Calculated properties

Formula & Space group & Case & Theory & Computed minimum direct band gap [eV] & measured \\
\hline
C & Fd-3m & (110) surface, 3.8 Å film, hydrogen-capped & HSE06@PBE & 3.583 & bulk C (diamond, Fd-3m): smallest direct gap = 7.12 eV (natural diamond, onset of direct absorption, optical absorption) \\